{"formula": "Nb1 Ru4 V1 Zn2", "sg": "P4/mmm", "case": "periodic 1/1 multilayer", "xc": "PBEsol", "formation enthalpy [eV atom⁻¹]": -0.2}